Computed values

| Formula | Symmetry | Functional | ħω_p [eV] | r.m.s. Fermi speed [×10⁵ m/s] | Product of resistivity and mean free path [×10⁻¹⁶ Ω m²] | Minimum plasma frequency [eV] | Largest principal plasma frequency [eV] | Resistivity–mean free path product along the best axis [×10⁻¹⁶ Ω m²] |
|---|---|---|---|---|---|---|---|---|
| tetragonal Ga4Cu3MnY2 | P-4m2 | r²SCAN | 4.39 | 5.49 | 15.0 | 1.93 | 5.20 | 10.9 |